DFT results

Au3Y2La in P4/mmm by r2SCAN meta-GGA (remark: metallic, and in good metals electrons carry most of the heat) → B/G ratio 3.20, P-wave velocity V_P 3.43 km/s, transverse speed of sound 1.61 km/s, mean sound velocity v_m 1.82 km/s, Debye temperature 187 K, minimum lattice thermal conductivity κ_min 0.44 W/m-K
Ir6Fe5Cr in Immm by r2SCAN meta-GGA (remark: metallic, and in good metals electrons carry most of the heat) → B/G ratio 2.09, P-wave velocity V_P 5.15 km/s, transverse speed of sound 2.78 km/s, mean sound velocity v_m 3.11 km/s, Debye temperature 389 K, minimum lattice thermal conductivity κ_min 1.1 W/m-K
Mg5SrGe2 in Immm by r2SCAN meta-GGA (remark: metallic, and in good metals electrons carry most of the heat) → B/G ratio 1.26, P-wave velocity V_P 5.46 km/s, transverse speed of sound 3.39 km/s, mean sound velocity v_m 3.74 km/s, Debye temperature 389 K, minimum lattice thermal conductivity κ_min 0.83 W/m-K
V2MnNiO7 in C2 by r²SCAN+U → B/G ratio 3.54, P-wave velocity V_P 6.31 km/s, transverse speed of sound 2.86 km/s, mean sound velocity v_m 3.22 km/s, Debye temperature 417 K, minimum lattice thermal conductivity κ_min 1.3 W/m-K